Calculations on the gas-phase dissociation Ga(MeCp)⁺ → Ga + MeCp⁺ with ωB97M-V//ωB97X-D3(BJ) (remark: not checked against measurements; a ground state's spin is unsure) yield a dissociation energy at 0 K of 3.66 eV.

Calculations on a surface Ta atom (bonded to 5 N, and to C of the adsorbate; 0.7 Å below the adsorbate-free surface's top heavy atom) beside reacted hexafluorobutadiene (split into C4F2 (on N and Ta) and 4 × F (on Ta)) on adsorbate-free cubic-phase TaN(100) with structural distortion (θ = 0.65 nm⁻²) with PBEsol ΔSCF on r2SCAN+rVV10 geometries (remark: its lab check passed, but had no case like this; the thin slab distorts; the surface is metastable, as it has a lower form; the slab is probably too thin, so it may be 0.4 eV off; other products may be lower) yield an E_B(Ta 4f7/2) − E_B(substrate Ta 4f7/2) of -0.72 eV.